Formula  Symmetry  Case  Functional  Result
TiMoP2  P-3m1  -  r²SCAN  bulk modulus B 178 GPa
Ba2CuZn6Al  R-3m, #166  -  r²SCAN  G-modulus 26.4 GPa; elastic modulus (E) 68.3 GPa; Poisson's coefficient ν 0.29; volumetric mass density 5.79 g cm⁻³; bulk modulus 54.6 GPa; universal anisotropic index 0.50
Ca2InRuO6  P21/c, #14  ruthenium-99 Mössbauer spectra  r²SCAN  Ru Mössbauer shift δ (w.r.t. Ru metal) 0.05 mm/s; Ru quadrupole coupling constant -0.08 mm/s
LiCeBrCl4  C2/m  -  r2SCAN+rVV10  conduction-band density-of-states effective mass 40 mₑ; effective DOS Nc (T = 300 K) 6.5e+21 cm^-3; energy distance from the lowest conduction band to the next 0.00 eV; hole effective mass mh* 4.1 mₑ; DOS effective mass m*_DOS (holes) 4.7 mₑ; effective DOS Nv (T = 300 K) 2.6e+20 cm^-3
Mg8PdGa2  C2/m  -  r²SCAN  Bader volume averaged over Mg sites 8.1 Å³; Bader volume averaged over Pd sites 55.2 Å³; Bader volume averaged over Ga sites 48.3 Å³
Pd2AgBi  P4/mmm, #123  -  r²SCAN  average interband contribution to Im(ε) in the 800–2500 nm range 38
Rh2Bi3  P63/mmc, #194  -  r²SCAN  Bader volume averaged over Rh sites 20.1 Å³; Bader volume averaged over Bi sites 25.6 Å³
InSn2S4  Cmmm, #65  -  r²SCAN  imaginary part of the interband dielectric function at 3 eV 10; imaginary part of the interband dielectric function at 5 eV 9.6